Calculated properties

1. H-terminated Si(111) (one H per surface Si) after addition of 5.2 HCl per nm², recoil ejection of H from the surface, 4.203 eV H recoil perpendicular to and away from the surface, site 2.27 Å below the outermost atom, 1 H–Si surface bond, cell area 1.15 nm², 0 K, one run: r2SCAN molecular dynamics PE gain (t = 39.58 fs) 3.78 eV, PE gain (t = 48.86 fs) 3.73 eV
2. a-SiO2 (free OH areal density 1.4 nm⁻²), one impact of a neutral 25 eV H atom, normally incident, aimed 0.34 Å from O at depth 0.6 Å and 1.46 Å from Si at depth 1.2 Å, substrate temperature 0 K, depths relative to the highest substrate atom, negative above it: r2SCAN molecular dynamics (remark: one trajectory, not a mean; a learned potential made the glass) PE gain (t = 88.9 fs) 2.23 eV
3. fluorinated monoclinic HfO2 (001) bearing 7.6 bridge-bonded F/nm², then modified by 5.7/nm² substitutions of 2 F for an O, recoil ejection of F from the surface, single recoil event of 16.62 eV, F knocked outward at 0° to the surface normal, starting 2.37 Å below the highest atom, 3 F-Hf bonds to the substrate, 1.06 nm² supercell at 0 K: r2SCAN molecular dynamics PE gain (t = 4.18 fs) 0.73 eV, PE gain (t = 8.55 fs) 3.18 eV, PE gain (t = 12.65 fs) 5.81 eV, PE gain (t = 18.45 fs) 5.49 eV, PE gain (t = 25.92 fs) 6.12 eV, PE gain (t = 34.25 fs) 7.87 eV